Calculated properties

| formula | symmetry | case | method | remark | result |
|---|---|---|---|---|---|
| GeAsSe | Pnna, no. 52 | Bi substitutional on Se (Bi_Se) | DD-RSH-CAM | spin-orbit coupling matters here, and is left out; a charge may not be stable; this method missed its lab check | (3+/+) defect level above the top of the valence band 0.00 eV; (3+/+) defect level below the bottom of the conduction band 2.46 eV |
| h-BN | - | B vacancy (V_B), at the measured lattice, charge 0, spin 1/2, about C2v symmetry, nucleus: N with 3 B at 1.45 to 1.46 Å, 4.42 Å from the atom with the most spin, mean of 2 alike | r2SCAN on HSE06 geometries | may be spin-contaminated; in a test radical the isotropic part was over 25% off the all-electron value | ¹⁴N isotropic hyperfine coupling constant -12.2 MHz; axial part b of the ¹⁴N hyperfine interaction (A∥ = a_iso + 2b) -2.66 MHz |
| In-Zn-O in the amorphous phase (In:Zn at. ratio 5:1) | - | O atom (bonded to 4 In at 2.18 to 2.31 Å), pristine structure from quench run 4 | LAK on r2SCAN geometries | such values missed their lab check; a learned potential made the glass | ¹⁷O C_Q -0.88 MHz |
| alpha-cristobalite SiO₂ (101) surface carrying 4.9 × 10¹⁴ single silanols/cm² | - | band of the Si-O stretch of OH bonded to Si (mixed with the bend of OH bonded to Si; motion of the slab's own bonds; the lower in wavenumber of 2 such; one mode per cell) at the reacting site before the step Zr-O-H* + Hf(NMe2)4 → Zr-O-Hf(NMe2)3* + HNMe2 (earlier: ZrCl4 binds at O-H and loses Cl as HCl, then H2O replaces the grafted group's Cl with OH, releasing HCl (three times)), slab model with a cell area of 1.6 nm² | r2SCAN+rVV10 | such values missed their lab check in r2SCAN+rVV10 | harmonic frequency 931 cm⁻¹ |
| a bilayer of BiTeBr (Te-Bi-Br from the bottom) with its upper layer shifted 5/12 of the cell's long diagonal from AbC CbA stacking | - | sites lettered from the bottom, anions in capitals, AbC AcB is at 1/3 | r2SCAN+rVV10 | not checked against measurements | stacking energy with respect to AbC AcB 10.09 meV per unit cell; vertical distance between the nearest atomic planes of adjacent layers 3.265 angstrom; electrostatic potential offset between vacuum plateaus (top minus bottom) -1582.7 mV |
| one Sc atom on free-standing monolayer 1H-WSe2 with O in place of one Se of the upper face | - | - | r2SCAN+rVV10 | this method missed its lab check | E_bind at the most favourable binding site, free-atom reference, positive when bound 3.06 eV; energy of the transition state for crossing the sheet, with the free atom as zero -0.08 eV; formation energy at the most stable site, referenced to bulk Sc 1.13 eV; ΔE_TS for passing through the sheet (ref. bulk Sc) 4.11 eV; ΔE_min (ref. adatom on pristine sheet) -1.48 eV; energy of the penetration transition state referenced to the adatom on the pristine sheet 1.50 eV |
| ordered Hf₀.₅Zr₀.₅O₂ | Pc, no. 7 | Sc substitutional on Hf adjacent to a C substitutional on O (Sc_Hf–C_O), C1-symmetry defect of charge +2 at a 3-fold coordinated oxygen site, polar orthorhombic structure with alternating (001) layers of hafnium and zirconium | r²SCAN | - | d_min(C–O) at the defect 1.362 angstrom; net integrated spin magnetization 1 Bohr magnetons |
| amorphous In-Ga oxide (In:Ga = 1:2) | - | O atom (bonded to 2 In and 2 Ga at 1.86 to 2.26 Å), defect-free, quenched sample 4 | LAK on r2SCAN geometries | such values missed their lab check; a learned potential made the glass | ¹⁷O C_Q 2.97 MHz |
| GaP | - | interstitial Pd atom (Pdᵢ) | DD-RSH-CAM | - | r_min(Pd–P), charge state q = 0 2.39 angstrom |
| CO adsorbed on Ir(100) | - | - | detailed balance with unit sticking on RPBE//rev-vdW-DF2 | the same calculation in rev-vdW-DF2 missed its lab check on binding energies | log10 of the thermal desorption rate constant k_des in s⁻¹ at 200 °C -3.6; log10 of the thermal desorption rate constant k_des in s⁻¹ at 300 °C -0.3; log10 of the thermal desorption rate constant k_des in s⁻¹ at 400 °C 2.0 |
| monoclinic HfO₂(1̄11), bare | - | reaction SiH4 → SiH3* + H* (dissociative adsorption), computational cell spanning 1.31 nm^2 | r2SCAN+rVV10 | charges from the smooth valence density | total atomic charge from Bader analysis of the atoms that came from the gas, at the TS 0.24 e; total atomic charge from Bader analysis of the atoms that came from the gas, products adsorbed 0.29 e |
| a 2-atom Fe cluster on β-Si3N4(10-10) with 4.5 NH2 and 4.5 NH per nm² | - | lowest form found, unreacted with the surface | HSE06+D3(BJ)//r2SCAN+rVV10 | the same calculation in r2SCAN+rVV10 missed its lab check; may include a change of the surface itself; rests on an intact structure that is metastable against reacting with the surface; the program warned about an electronic state; the flat form isn't level | island binding energy per atom with respect to well-separated adatoms (> 0 if bound) 0.13 eV; energy to remove one atom from the cluster as an isolated adatom 0.26 eV |